Simulation summary

1. β-Ga2O3, Sn-Zn pair (SnGa–ZnGa), charge +1, spin 1/2, on the Ga site with 4 O at a mean 1.84 Å and the Ga site with 6 O at a mean 2.00 Å, about Cs symmetry, nucleus: Ga with 4 O at 1.83 to 1.87 Å, 4.44 Å from the atom with the most spin, mean of 2 alike: DD-PBE0 on HSE06 geometries (remark: the isotropic part lacks core polarization) isotropic hf interaction constant a of ⁶⁹Ga -2.90 MHz, ⁶⁹Ga anisotropic hyperfine parameter b (A∥ = a + 2b) 0.75 MHz
2. wurtzite GaN, Mn-Sc pair (MnGa–ScGa), charge -1, spin 5/2, about Cs symmetry, nucleus: Ga with 4 N at 1.90 to 1.96 Å, 3.18 Å from the atom with the most spin, mean of 2 alike: r²SCAN on HSE06 geometries (remark: the isotropic part lacks core polarization; in a test radical the isotropic part was over 25% off the all-electron value) isotropic hf interaction constant a of ⁶⁹Ga 9.93 MHz, ⁶⁹Ga anisotropic hyperfine parameter b (A∥ = a + 2b) 0.53 MHz